Calculated properties

Compound; Symmetry; Theory; Result
NiRhO2; R-3m; r2SCAN+U; "elastic constant (C11) 229 GPa; elastic constant (C12) 82.8 GPa; elastic constant (C13) 128 GPa; elastic constant (C33) 600 GPa; elastic constant (C44) 68.3 GPa; elastic constant (C14) -7.3 GPa"
ZnGa2Te3Se; P1; r2SCAN+rVV10; "elastic constant (C24) 3.3 GPa; elastic constant (C25) 0.5 GPa; elastic constant (C26) 3.2 GPa; elastic constant (C34) 3.0 GPa; elastic constant (C35) -3.6 GPa; elastic constant (C36) 0.0 GPa"